DFT results

| compound | symmetry | case | theory | remark | result |
|---|---|---|---|---|---|
| Sc2IrO6 | P321 | - | r2SCAN | - | shear modulus G 69 GPa; modulus of elasticity in tension 182 GPa |
| In8As7P | F-43m | (110) surface | the study of adsorption in HSE06+D4 (starting from r²SCAN+rVV10's structures) | on one of two sides that nearly tie | adsorption energy ΔE_O calculated with HSE06+D4 0.95 eV; adsorption energy ΔE_S calculated with HSE06+D4 0.13 eV; ΔE_O* − ΔE_S* at the HSE06-D4 level 0.829 eV |
| Tl16Hg7NbTe16 | No. 1 | - | r²SCAN+rVV10 | - | theoretical density 8.48 g/cc; decomposition energy ΔE_d (compound minus competing phases) 55 meV/atom; cohesive energy 2.49 eV/atom |
| AcHg2Sn | No. 225 | - | r2SCAN | - | theoretical density 11.03 g/cc; decomposition energy ΔE_d (compound minus competing phases) 66 meV/atom; cohesive energy 2.41 eV/atom; Fermi-level density of states 0.54 per eV per atom |
| (210) Hf4RuCu surface | No. 216 | - | r2SCAN | - | surface energy 2.16 J m-2 |
| monoclinic HfO2 | P21/c | N on O's site | the study of a defect (r²SCAN, along one configuration coordinate) | - | full width at half height of the defect luminescence band at room temperature 0.62 eV; Huang–Rhys parameter S of the defect center 20.2 |
| BaHfSe3 | No. 2 | - | HSE06 | - | computed E_gap 0.62 eV |
| Ac3InS6 | No. 36 | - | r²SCAN+rVV10 | - | B_0 58 GPa |
| Ti7Ta8VC16 | No. 2 | - | r2SCAN | - | theoretical density 9.93 g/cc; decomposition energy ΔE_d (compound minus competing phases) 23 meV/atom; cohesive energy 7.82 eV/atom; Fermi-level density of states 0.31 per eV per atom |
| Li3Ga2 | No. 166 | - | r2SCAN | - | theoretical density 3.58 g/cc; decomposition energy ΔE_d (compound minus competing phases) -5 meV/atom; cohesive energy 2.44 eV/atom; Fermi-level density of states 0.18 per eV per atom |
| (10-14) LaScNiP2 surface | No. 186 | ISPIN = 1 | r2SCAN | - | surface energy 1.34 J m-2 |
| (010) NbNiB3 surface | No. 63 | - | r2SCAN | - | WF 5.10 eV |